| Crystal | Symmetry | Method | Volume [Å³ per atom] |
|---|---|---|---|
| monoclinic Cu5NiCl12 | C2/m | r²SCAN+U+rVV10 | 21 |
| tetragonal Cu2Au2Bi | P4/mbm | r2SCAN | 17 |